Mo₂TiHfO₁₀ (#2), +1.6% axial strain in the [001] direction by GGA-PBEsol (remark: doubtful) -> hole eff. mass (directional harmonic avg.) 0.657 m₀
LiH₃O₂ (#12), biaxial ε∥ = +0.75%, (001) plane by r2SCAN-L -> hole eff. mass (directional harmonic avg.) 3.563 m₀